[PET-OMat-S (machine-learned potential)] Ag2HgSnS2Te2 (Aem2, #39): lowest zone-center optical phonon frequency (negative if imaginary) = 15.63 1/cm
[HSE] SiGe (Pnnm, #58): calculated band gap = 1.1 eV [measured: Si0.5Ge0.5 (alloy, amorphous): optical gap 1.45 eV (film, hydrogenated a-Si,Ge:H, about 50 at.% Ge, glow discharge, Tauc plot)]